Simulation summary

compound, symmetry, case, theory, remark, result
orthorhombic NbW3Mo, #42, "ε_[010] = +1%, uniaxial", PBEsol, -, "density of states within about 0.2 eV of the Fermi level 0.451 states/eV per atom; uniaxial stress, positive in tension 3.210 GPa"
rhombohedral Te3As4, #166, (0001) in-plane biaxial strain of -1.2%, HSE06+D3(BJ), "doubtful: the average over energy may be far from the value at the Fermi level itself, and can even change the other way", density of states within about 0.2 eV of the Fermi level 0.108 states/eV per atom
cubic perovskite PbVO3, -, -, WC, -, density of states within about 0.2 eV of the Fermi level 0.371 states/eV per atom
tetragonal CrNi6P, #123, -, PBEsol, -, density of states within about 0.2 eV of the Fermi level 1.068 states/eV per atom; spin polarisation near the Fermi level 42.48 %; largest spin moment on one atom 1.953 μB
MnP-type WP, Pnma, -, r2SCAN, -, density of states within about 0.2 eV of the Fermi level 0.366 states/eV per atom
V6SnPb, Pm-3, on the lattice of V6AlSn, r2SCAN, "doubtful: the cells may be in different spin or electronic states, so their differences needn't come from the stated change", density of states within about 0.2 eV of the Fermi level 1.343 states/eV per atom; shear modulus (Hill average) 30.12 GPa; Young's modulus (Hill average) 86.44 GPa; elastic constant C11 343.1 GPa; elastic constant C12 159.8 GPa; elastic constant C44 11.00 GPa
tetragonal MnMo7, #123, -, rVV10, -, density of states within about 0.2 eV of the Fermi level 0.842 states/eV per atom; spin polarisation near the Fermi level 31.80 %; largest spin moment on one atom 1.954 μB
cubic BaLaPt4, #216, -, HSE12, -, density of states within about 0.2 eV of the Fermi level 0.443 states/eV per atom